{"formula": "β-Si3N4 (0001) facet functionalized with NH2 at 6.0/nm² and NH at 6.0/nm²", "case": "C atom (in a molecule with no bond to the surface; bonded to 2 H, N and C; C-N 1.46 Å, C-C 1.52 Å) of intact adsorbed Ta(NtBu)(NEt2)3, adsorption density 0.67 nm⁻²", "xc": "PBEsol ΔSCF on r²SCAN+rVV10 geometries", "remark": "its lab check passed, but had no case like this", "core-level C 1s binding energy (from the vacuum level of the adsorbate-free surface, calibrated to one measured line) [eV]": 289.40}
{"formula": "diamond cubic silicon", "sg": "Fd-3m", "case": "Ca_i, charge 0, spin 1, about C3v symmetry, nucleus: Si with 4 Si at 2.34 to 2.36 Å, 4.56 Å from the atom with the most spin, mean of 6 alike", "xc": "DFT-HSE06", "remark": "probably depends on the cell's size; rough, as it's sensitive to the k-mesh; the isotropic part lacks core polarization", "principal ²⁹Si hyperfine value (smallest in size) [MHz]": -17.2, "principal ²⁹Si hyperfine value (middle in size) [MHz]": -17.4, "principal ²⁹Si hyperfine value (largest in size) [MHz]": -17.4}
{"formula": "Si3H8* → SiH3SiHSiH3* + H* on CsCl-type RuSi(110), Ru/Si termination, 6.2 CO per nm² precoverage", "case": "A = 0.97 nm²", "xc": "r²SCAN+rVV10//rev-vdW-DF2", "remark": "the same calculation in rev-vdW-DF2 missed its lab check on clean surfaces' barriers; it may split as it lands; the barrier may be too high, as the path starts above the reactants' lowest state", "activation barrier from the adsorbed reactant [eV]": 0.88}
{"formula": "a shorted capacitor of polar (Pca21) Hf0.5Zr0.5O2 (001) between Mo(110) electrodes", "case": "8 cation planes thick, ordered alloy, bcc Mo strained to fit the film, abrupt single-domain model, polarization counted from cubic fluorite, with 1/2 O added for each outermost cation at its top interface, at the bottom electrode", "xc": "TASK on r²SCAN+rVV10 geometries", "remark": "the same calculation in r2SCAN+rVV10 missed its lab check; includes any change in the interface's bonding", "change in the electron barrier on polarization switching (pointing away from the electrode minus toward it) [eV]": 0.07}
{"formula": "gas-phase dissociative electron attachment e⁻ + Ge(NH2)(dmamp) → Ge(NH2) + dmamp⁻", "case": "dmamp: 1-dimethylamino-2-methyl-2-propoxo", "xc": "PBE0-D3(BJ)//ωB97X-D3(BJ)", "remark": "not checked against measurements", "thermochemical threshold energy at 0 K [eV]": 2.18}
{"formula": "w-aluminum nitride", "case": "B_Al-Y_Al, Cs geometry, charge q = +1", "xc": "HSE06 at r²SCAN's lattice", "bond length B-N (the shortest at the defect) [Å]": 1.457}
{"formula": "alpha-alumina", "case": "Ag_i, charge 0, spin 1/2, about C3 symmetry, nucleus: O with 4 Al at 1.86 to 1.99 Å, 3.39 Å from the atom with the most spin, mean of 3 alike", "xc": "DFT-HSE06", "remark": "this charge is never the stable one", "principal ¹⁷O hyperfine value (smallest in size) [MHz]": -6.60, "principal ¹⁷O hyperfine value (middle in size) [MHz]": -6.62, "principal ¹⁷O hyperfine value (largest in size) [MHz]": -8.43, "core-polarization part of the isotropic ¹⁷O hyperfine coupling [MHz]": 0.10}
{"formula": "gas-phase dissociation Ti(vinyl)(NMe2)3 → Ti(vinyl)(NMe2)2 + NMe2", "xc": "r²SCAN-D4//ωB97X-D3(BJ)", "remark": "not checked against measurements", "bond dissociation energy at 0 K [eV]": 3.35}